Calculated properties

Q: What does r²SCAN give for Al1 B2 In1 Sb4 (P-4m2, no. 115) ((1,1) superlattice)?
A: The density is 5.445 g/cm³, the mean distance to the nearest neighbour is 2.458 Å, the lattice constant a is 4.051 Å, the lattice constant c is 12.09 Å, the mean distance from In to its 4 nearest neighbours is 2.755 Å and the mean distance from Al to its 4 nearest neighbours is 2.624 Å.

Q: What does GGA-PBEsol give for Al2 As1 P1 (P-4m2, no. 115)?
A: The density is 3.065 g/cm³, the mean distance to the nearest neighbour is 2.400 Å, the lattice constant a is 3.942 Å, the lattice constant c is 5.574 Å and the mean distance from Al to its 4 nearest neighbours is 2.414 Å.

Q: What does GGA-PBEsol give for Br1 Cd2 Cl1 H2 O2 (P3m1, no. 156) ((2,2) superlattice)?
A: The density is 5.049 g/cm³, the mean distance to the nearest neighbour is 1.739 Å, the lattice constant a is 3.697 Å, the lattice constant c is 20.80 Å, the mean distance from Cl to its 6 nearest neighbours is 2.694 Å and the mean distance from Br to its 6 nearest neighbours is 2.787 Å.

Task: estimate the GGA-PBEsol result for Ag1 Au1 Ni2 Pd2 Sn2 (P3m1, no. 156) ((1,1) superlattice).
Answer: density 10.18 g/cm³, mean distance to the nearest neighbour 2.504 Å, lattice constant a 3.993 Å, lattice constant c 10.31 Å, mean distance from Au to its 8 nearest neighbours 2.743 Å and mean distance from Ag to its 8 nearest neighbours 2.774 Å

Q: What does GGA-PBE give for K1 Na1 Nb1 O6 Ta1 (R3, no. 146) ((1,1) superlattice)?
A: The density is 5.543 g/cm³, the mean distance to the nearest neighbour is 2.081 Å, the lattice constant a is 5.669 Å, the lattice constant c is 13.95 Å, the mean distance from Na to its 6 nearest neighbours is 2.726 Å and the mean distance from K to its 6 nearest neighbours is 2.798 Å.

Task: estimate the GGA-PBE result for Cu3 Ga1 (P6_3/mmc, no. 194).
Answer: density 8.443 g/cm³, mean distance to the nearest neighbour 2.613 Å, lattice constant a 5.265 Å, lattice constant c 4.265 Å and mean distance from Ga to its 12 nearest neighbours 2.630 Å

Task: estimate the GGA-PBEsol result for Hf1 Re2 V2 Zr1 (Pmma, no. 51) ((2,2) superlattice).
Answer: density 12.59 g/cm³, mean distance to the nearest neighbour 2.729 Å, lattice constant a 5.169 Å, lattice constant b 5.199 Å, lattice constant c 7.304 Å and mean distance from Hf to its 16 nearest neighbours 3.066 Å

Q: What does GGA-PBE give for TaNbAsP (Cm) (1 + 1 superlattice)?
A: The density is 9.389 g/cm³, the mean distance to the nearest neighbour is 2.557 Å, the lattice constant a is 12.07 Å, the lattice constant b is 3.388 Å, the lattice constant c is 6.848 Å and the β of the conventional cell is 106.4 °.

Q: What does GGA-PBE give for Ir1 Ni1 (P4/mmm, no. 123) ((1,1) superlattice)?
A: The density is 16.34 g/cm³, the mean distance to the nearest neighbour is 2.602 Å, the lattice constant a is 2.666 Å, the lattice constant c is 3.588 Å, the mean distance from Ir to its 12 nearest neighbours is 2.624 Å and the mean distance from Ni to its 12 nearest neighbours is 2.624 Å.

Q: What does GGA-PBEsol give for Pb4GeCSn2 (P-4m2) (2 + 2 superlattice)?
A: The density is 7.711 g/cm³ and the mean distance to the nearest neighbour is 2.651 Å.

Task: estimate the PBE+D3(BJ) result for Al1 S2 Se2 V1 (P2/m, no. 10) ((2,2) superlattice).
Answer: density 4.335 g/cm³, mean distance to the nearest neighbour 2.374 Å, lattice constant a 6.007 Å, lattice constant b 3.287 Å, lattice constant c 11.64 Å and β of the conventional cell 90.43 °

Q: What does GGA-PBEsol give for Pb1 S1 Se1 Sn1 (R3m, no. 160)?
A: The density is 6.985 g/cm³, the mean distance to the nearest neighbour is 2.925 Å, the lattice constant a is 4.188 Å, the lattice constant c is 20.52 Å and the mean distance from Se to its 6 nearest neighbours is 3.003 Å.